Within DFT-r2SCAN, BaAgGa3 intermetallic (space group I4mm) is found to have a bulk modulus K of 54 GPa.

Within r2SCAN+U, Cs2PuI4Br2 (space group C2/m) is found to have a total magnetic moment per atom of 0.00 μB/atom.

Within DFT-r2SCAN, calcium iridium boride (CaIrB) (space group P-6m2) is found to have a 3d-projected local density of states at the Fermi level per eV per calcium atom of 0.28, a 5d-projected local density of states at the Fermi level per eV per iridium atom of 0.28 and a 2p-projected local density of states at the Fermi level per eV per boron atom of 0.24.

Sr2Pb2SmCu3O8 (space group P4/mmm) was studied in r2SCAN shifted to the HSE06 gap, where its ordinary index no at 589 nm (E ⊥ c) equals 2.74 and its nc(589 nm) equals 2.48.

K3AtBr2 (space group P-3m1) was studied in r2SCAN+rVV10, where its cell volume per atom equals 38.5 Å3/atom.

CsTlUBr6 (space group P-31c) was studied in r2SCAN+U, where its U spin moment magnitude (with SOC) equals 1.85 Bohr magnetons and its net spin moment μS from a spin-orbit calculation equals 1.90 μB per formula unit.

Within DFT-r2SCAN, zinc manganese ruthenium oxide (ZnMnRuO6) (space group P42nm) is found to have a Néel temperature TN of 313 K, a mean-field transition temperature TMF of 455 K, a Weiss temperature of -331 K, a spin-wave bandwidth of 156 meV and a maximum magnon velocity v_max of 29 km s⁻¹.

Within DFT-r2SCAN, Sr2ScAu4Ga3 (space group P-4m2) is found to have an electronic DOS at the Fermi energy of 0.45 per eV per atom.

Within DFT-r2SCAN, Fe3Ni4Al intermetallic (space group I4/mmm) is found to have a Fe 3d electron count per atom (filled states) of 6.7, an occupied Fe 3d band center relative to the Fermi level of -3.24 eV, a Ni 3d electron count per atom (filled states) of 8.8, an occupied Ni 3d band center relative to the Fermi level of -2.51 eV, an Al 3p electron count per atom (filled states) of 2.7 and an occupied Al 3p band center relative to the Fermi level of -4.36 eV.

barium silver fluoride (Ba2AgF6) (space group Cmce) was studied in DFT-r2SCAN, where its electron mass parallel to the c-axis equals 3.3 m0 and its electron effective mass along b equals 4.8 m0.

scandium manganese tin germanide (ScMn6Sn4Ge2) (space group Amm2) was studied in DFT-r2SCAN, where its total magnetic moment per atom equals 0.00 μB/atom.

Within DFT-r2SCAN, Sc2Ru3Ga intermetallic (space group R-3m) is found to have a Ga 4p electron count per atom (filled states) of 2.4 and an occupied Ga 4p band center relative to the Fermi level of -3.40 eV.

Within DFT-r2SCAN, Hf2ZnN (space group P63/mmc) is found to have a wavelength of the reflectance dip of 500 nm and a reflectance R(λ_dip) of 47 %.

Within DFT-r2SCAN, Ca2Pd5Cu5 intermetallic (space group Pmmm) is found to have an interband part of Im ε(ω) at a photon energy of 0.5 eV of 32, an interband part of Im ε(ω) at a photon energy of 0.75 eV of 31, an interband part of Im ε(ω) at a photon energy of 1 eV of 30, an interband part of Im ε(ω) at a photon energy of 1.25 eV of 25, an interband part of Im ε(ω) at a photon energy of 1.5 eV of 21 and an interband part of Im ε(ω) at a photon energy of 2 eV of 14.

Within DFT-r2SCAN, Fe6GaSi (space group P4/mmm) is found to have a volume-specific absorption cross-section σ_abs/V of a small sphere in H₂O (400–700 nm) of 16 μm²/μm³ and a volume-specific absorption cross-section σ_abs/V of a small sphere in H₂O (700–1350 nm) of 6.6 μm²/μm³.

Within DFT-r2SCAN, PdCuGa6 intermetallic (space group C2/m) is found to have an ωp of 6.51 eV, a Fermi velocity vF (rms) of 9.25 ×10⁵ m/s, a resistivity–mean free path product (ρλ) of 11.3 ×10⁻¹⁶ Ω m², an ωp,min of 5.78 eV, an ωp,max of 7.21 eV and a ρλ product along the best axis of 9.56 ×10⁻¹⁶ Ω m².

Within DFT-r2SCAN, KUO2(NO3)3 (space group C2/c) is found to have a calculated smallest direct gap including spin–orbit coupling (SOC) of 2.67 eV.

Within r2SCAN shifted to the HSE06 gap, copper magnesium scandium selenide (CuMgScSe3) (space group P21/m) is found to have a refractive index at 589 nm at 27° to the c axis of 3.06, a RI at 589 nm (along b) of 3.24 and a refractive index n at 39° from [100] (λ = 589 nm) of 3.29.

Within DFT-r2SCAN, yttrium rhodium platinum germanide (YRhPt2Ge2) (space group P-3m1) is found to have a wavelength of the reflectance dip of 520 nm and a reflectance R(λ_dip) of 47 %.

Within r2SCAN + spin-orbit coupling, barium calcium iodide (BaCaI4) (space group P2/m) is found to have a hole-band spin splitting of 0.00 meV, a spin-splitting parameter α of the valence band of 0.00 eV Å, a spin splitting of the conduction band of 0.00 meV and a conduction-band spin-splitting coefficient α of 0.00 eV Å.

nickel platinum antimonide (NiPt5Sb) (space group P4/mmm) was studied in DFT-r2SCAN, where its 3d-projected local density of states at the Fermi level per eV per nickel atom equals 0.94, its 5d-projected local density of states at the Fermi level per eV per platinum atom equals 0.50, its 5s-projected local density of states at the Fermi level per eV per antimony atom equals 0.049 and its 5p-projected local density of states at the Fermi level per eV per antimony atom equals 0.26.

Within DFT-r2SCAN, vanadium manganese phosphide (VMnP) (space group Pnma) is found to have a 3d-projected local density of states at the Fermi level per eV per vanadium atom of 1.01, a 3d-projected local density of states at the Fermi level per eV per manganese atom of 0.63 and a 3p-projected local density of states at the Fermi level per eV per phosphorus atom of 0.069.

Within r2SCAN+rVV10 shifted to the HSE06 gap, Bi4Sb2S9 (space group C2/c) is found to have a calculated absorption threshold measured from the band-gap energy of 0.40 eV, a direct absorption onset at α = 10 μm⁻¹ of 2.46 eV, an α_dir(589 nm) of 0.00 per μm and an ideal solar conversion efficiency of a 0.5 micron thick PV cell without phonon-assisted absorption of 13.1 %.

thallium lead indium bromide (TlPbInBr6) (space group P-31c) was studied in r2SCAN+rVV10, where its mean Tl Bader volume equals 32.9 Å3, its mean Pb Bader volume equals 25.8 Å3, its mean In Bader volume equals 15.3 Å3 and its mean Br Bader volume equals 40.1 Å3.

Within DFT-r2SCAN, holmium nickel phosphide (Ho2Ni12P7) (space group P-6) is found to have a G-modulus of 79.0 GPa, a Young modulus of 208 GPa, a Poisson coefficient of 0.32, a crystallographic density Dx of 8.16 g/cc, a bulk modulus (K) of 188 GPa and a universal anisotropy index A^U of 0.02.

Ag8ZnGa2 intermetallic (space group C2/m) was studied in DFT-r2SCAN, where its real permittivity ε′ at 633 nm equals -18 and its ε″(633 nm) equals 12.

cesium potassium indium oxide (CsK2InO3) (space group C2/m) was studied in r2SCAN shifted to the HSE06 gap, where its direct absorption onset at α = 1 μm⁻¹ equals 3.73 eV, its calculated absorption threshold measured from the band-gap energy equals 0.18 eV, its direct absorption onset at α = 10 μm⁻¹ equals 4.30 eV, its α_dir(589 nm) equals 0.00 per μm and its ideal solar conversion efficiency of a 0.5 micron thick PV cell without phonon-assisted absorption equals 0.5 %.

MnNpO4 (space group Cmmm) was studied in r2SCAN+U, where its Mn 3d electron count per atom (filled states) equals 5.0, its occupied Mn 3d band center relative to the Fermi level equals -3.55 eV, its Np 6d electron count per atom (filled states) equals 1.6, its occupied Np 6d band center relative to the Fermi level equals -4.71 eV, its Np 5f electron count per atom (filled states) equals 3.6 and its occupied Np 5f band center relative to the Fermi level equals -2.33 eV.

TiVBi intermetallic (space group I4/mmm) was studied in r2SCAN+rVV10, where its resistivity–mean free path product along the worst axis equals 230 ×10⁻¹⁶ Ω m².

vanadium selenide (V2Se3) (space group P-1) was studied in DFT-r2SCAN, where its bulk modulus K equals 67 GPa.

Within DFT-r2SCAN, alpha-NaSbS2 is found to have an electron DOS mass mde of 1.9 m0, a Nc at 300 K of 6.6e+19 cm^-3, a ΔE to next CB of 0.00 eV, a hole eff. mass of 0.41 m0, a valence-band density-of-states effective mass of 0.43 m0 and a Nv at 300 K of 7.1e+18 cm^-3.

C18H14BrNO2 (space group P-1) was studied in r2SCAN + spin-orbit coupling, where its r2SCAN band gap with spin-orbit coupling equals 2.36 eV.